DFT results

We ran PBEsol on ScVMo₂ [P2/m] (remark: without LO-TO splitting) and found that its highest optical phonon frequency at Γ is 298 cm⁻¹.

When CoCu₃ [Cmmm] is calculated with SevenNet-0 (machine-learned potential) (remark: without LO-TO splitting), the highest optical phonon frequency at Γ is 222 cm⁻¹.